First-principles data

Formula	Space group	Method	Result
LaCoIn<sub>2</sub>Te	P4/mmm, #123	r²SCAN+rVV10	partial DOS of Te 5p states at E<sub>F</sub> per eV and Te atom 0.083
LaAgAuAl2	I-4m2	r²SCAN	partial DOS of La 5d states at E<sub>F</sub> per eV and La atom 1.03; partial DOS of La 4f states at E<sub>F</sub> per eV and La atom 0.081; partial DOS of Ag 4d states at E<sub>F</sub> per eV and Ag atom 0.080; partial DOS of Au 5d states at E<sub>F</sub> per eV and Au atom 0.12; partial DOS of Al 3p states at E<sub>F</sub> per eV and Al atom 0.51
Y<sub>6</sub>GeP<sub>2</sub>S<sub>3</sub>	C2/m, #12	r²SCAN	partial DOS of Y 4d states at E<sub>F</sub> per eV and Y atom 0.40; partial DOS of Ge 4s states at E<sub>F</sub> per eV and Ge atom 0.002; partial DOS of Ge 4p states at E<sub>F</sub> per eV and Ge atom 0.14; partial DOS of P 3p states at E<sub>F</sub> per eV and P atom 0.065; partial DOS of S 3p states at E<sub>F</sub> per eV and S atom 0.056
pyrite-type palladium diarsenide	-	r²SCAN	partial DOS of Pd 4d states at E<sub>F</sub> per eV and Pd atom 0.088; partial DOS of As 4s states at E<sub>F</sub> per eV and As atom 0.020; partial DOS of As 4p states at E<sub>F</sub> per eV and As atom 0.15
Ca3Pd4Ge4	Immm	r²SCAN	partial DOS of Ca 3d states at E<sub>F</sub> per eV and Ca atom 0.29; partial DOS of Pd 4d states at E<sub>F</sub> per eV and Pd atom 0.26; partial DOS of Ge 4s states at E<sub>F</sub> per eV and Ge atom 0.028; partial DOS of Ge 4p states at E<sub>F</sub> per eV and Ge atom 0.52
Ba4Mg3Zn	Pmm2	r²SCAN	partial DOS of Ba 5d states at E<sub>F</sub> per eV and Ba atom 1.11; partial DOS of Zn 3d states at E<sub>F</sub> per eV and Zn atom 0.003
La2PdIn8	P4/mmm	r²SCAN	partial DOS of La 5d states at E<sub>F</sub> per eV and La atom 0.55; partial DOS of La 4f states at E<sub>F</sub> per eV and La atom 0.14; partial DOS of Pd 4d states at E<sub>F</sub> per eV and Pd atom 0.21; partial DOS of In 5s states at E<sub>F</sub> per eV and In atom 0.080; partial DOS of In 5p states at E<sub>F</sub> per eV and In atom 0.29
NbCoGe	Pnma, #62	r²SCAN	partial DOS of Nb 4d states at E<sub>F</sub> per eV and Nb atom 0.39; partial DOS of Co 3d states at E<sub>F</sub> per eV and Co atom 0.50; partial DOS of Ge 4s states at E<sub>F</sub> per eV and Ge atom 0.003; partial DOS of Ge 4p states at E<sub>F</sub> per eV and Ge atom 0.040
Ir<sub>3</sub>B<sub>2</sub>	Fdd2, #43	r²SCAN	partial DOS of Ir 5d states at E<sub>F</sub> per eV and Ir atom 0.81; partial DOS of B 2p states at E<sub>F</sub> per eV and B atom 0.10
VFePd<sub>4</sub>	P4/mmm, #123	r²SCAN	partial DOS of V 3d states at E<sub>F</sub> per eV and V atom 1.33; partial DOS of Fe 3d states at E<sub>F</sub> per eV and Fe atom 0.81; partial DOS of Pd 4d states at E<sub>F</sub> per eV and Pd atom 0.36
MnAg<sub>3</sub>Au<sub>12</sub>	P4/mmm, #123	r²SCAN	partial DOS of Mn 3d states at E<sub>F</sub> per eV and Mn atom 0.27; partial DOS of Ag 4d states at E<sub>F</sub> per eV and Ag atom 0.032; partial DOS of Au 5d states at E<sub>F</sub> per eV and Au atom 0.090
CaZn<sub>6</sub>Si<sub>2</sub>	P4/mmm, #123	r²SCAN	partial DOS of Ca 3d states at E<sub>F</sub> per eV and Ca atom 0.27; partial DOS of Zn 3d states at E<sub>F</sub> per eV and Zn atom 0.008; partial DOS of Si 3p states at E<sub>F</sub> per eV and Si atom 0.23
Ca4Ag3Al	Pmm2	r²SCAN	partial DOS of Ca 3d states at E<sub>F</sub> per eV and Ca atom 0.55; partial DOS of Ag 4d states at E<sub>F</sub> per eV and Ag atom 0.033; partial DOS of Al 3p states at E<sub>F</sub> per eV and Al atom 1.17
La6Ru2Ga	C2/m	r²SCAN	partial DOS of La 5d states at E<sub>F</sub> per eV and La atom 0.85; partial DOS of La 4f states at E<sub>F</sub> per eV and La atom 0.11; partial DOS of Ru 4d states at E<sub>F</sub> per eV and Ru atom 0.50; partial DOS of Ga 4s states at E<sub>F</sub> per eV and Ga atom 0.037; partial DOS of Ga 4p states at E<sub>F</sub> per eV and Ga atom 0.58
Ca<sub>3</sub>Zn<sub>2</sub>Ge<sub>4</sub>	C2/m, #12	r²SCAN	partial DOS of Ca 3d states at E<sub>F</sub> per eV and Ca atom 0.15; partial DOS of Zn 3d states at E<sub>F</sub> per eV and Zn atom 0.007; partial DOS of Ge 4s states at E<sub>F</sub> per eV and Ge atom 0.029; partial DOS of Ge 4p states at E<sub>F</sub> per eV and Ge atom 0.20
Y<sub>2</sub>PdSn	Amm2, #38	r²SCAN	partial DOS of Y 4d states at E<sub>F</sub> per eV and Y atom 0.52; partial DOS of Pd 4d states at E<sub>F</sub> per eV and Pd atom 0.096; partial DOS of Sn 5s states at E<sub>F</sub> per eV and Sn atom 0.005; partial DOS of Sn 5p states at E<sub>F</sub> per eV and Sn atom 0.41